DFT results

| crystal | system | theory | remark | harmonic Gibbs free energy of adsorption at 10 Pa and 200 °C [eV] | harmonic Gibbs free energy of adsorption at 10 Pa and 300 °C [eV] | harmonic Gibbs free energy of adsorption at 10 Pa and 400 °C [eV] |
|---|---|---|---|---|---|---|
| PhEt adsorbed on Mo(110) | PhEt: ethylbenzene | r2SCAN+rVV10//rev-vdW-DF2 | the same calculation in rev-vdW-DF2 missed its lab check on binding energies | -1.64 | -1.35 | -1.07 |